Computed values

According to r2SCAN, the (022̄1) face of rhombohedral HfNi₆Si₄ [R3̄m, rhombohedral] (remark: on (02−21), with the saddle 0.67 eV below the gas) has a DFT-r2SCAN reaction barrier for NH₃ dissociation starting from the free molecule and clean surface of 0.00 eV.
At the r2SCAN level, trigonal NiAuIn₂ [P3̄m1, trigonal] shows a mean atomic volume of 19.7 Å³ per atom.
According to HSE06, LiNiNbO4 [P4322] (remark: the magnetic order is undecided) has a total magnetic moment per atom of 0.29 μB/atom.
At the r2SCAN level, a dilute Sb solute in orthorhombic CoGaGe₂ [Cmcm, orthorhombic] shows an E_sol(Sb) of 0.86 eV, a dissolution energy of antimony at saturation of 1.13 eV, a V(cell with one Sb solute) − V(pristine cell) of 10.3 Å^3 and an enthalpy of solution at saturation relative to that from the pure element of 0.27 eV.